Calculated properties

1. α-cristobalite SiO$_{2}$(101) at a hydroxyl coverage of 4.9 nm⁻² (one OH per silanol Si), reaction OH* + EtOH → OEt* + H2O (surface group's replacement), 1.63 nm² cell: r2SCAN+rVV10 ZPE(TS) − ZPE(adsorbed reactants) -0.09 eV, ZPE correction to the TS energy (relative to separated reactants) -0.02 eV, change in zero-point energy upon adsorption, before any reaction 0.07 eV, vibrational zero-point energy of the separated products relative to the separated reactants -0.05 eV
2. amorphous Si3N4 with 4.3 NH2 and 4.3 NH per nm², etch step (*N)3SiF + HF(g) + HF(g) → (*N)2SiF2 + *NH + HF(g) (HF breaking the Si-N back bond, with a second HF as the proton's relay), at the Si that starts bonded to F at 1.61, N at 1.74, N at 1.74 and N at 1.75 Å, whose 1.74 Å bond breaks, 1.16 nm² cell: r2SCAN+rVV10 (remark: a proton is already shared or passed in the adsorbed state; one patch of a glass that a learned potential made; one site of one small amorphous model; the surface is metastable, as it has a lower form) change in zero-point energy from the adsorbed reactant to the transition state 0.04 eV, zero-point correction ΔE$_{ZPE}$ to the adsorption energy of the co-adsorbed reactant pair 0.14 eV
3. bare W-terminated WC(0001), etch step CF4(g) → CF3 (on 3 W) + F (on 1 W) (CF4 breaking its C-F bond), 0.88 nm² cell: r2SCAN+rVV10 ZPVE correction to the activation barrier from the adsorbed state -0.09 eV, ZPE correction to the transition-state energy (vs. separated reactants) -0.08 eV, ZPE correction to E$_{ads}$ before reaction 0.01 eV, zero-point energy correction to the reaction energy, from separated reactants to product -0.08 eV
4. otherwise clean (110)-oriented GaSb surface, reaction AsH3(g) + Cl* → AsH2* + HCl(g) (exchange with a surface group; the molecule's H atom bonds to the surface group's Cl atom, and the rest of the molecule stays on the surface) at a surface Ga atom, a neighbouring Sb bears H, 1.58 nm² cell: r2SCAN+rVV10 difference in zero-point energy between the transition state and the adsorbed state -0.05 eV, ZPE correction to the transition state energy, referenced to the separated reactants 0.01 eV, ZPE(adsorbed state before reaction) − ZPE(separated reactants) 0.06 eV, zero-point vibrational contribution to the energy of reaction, from isolated reactants to isolated products -0.02 eV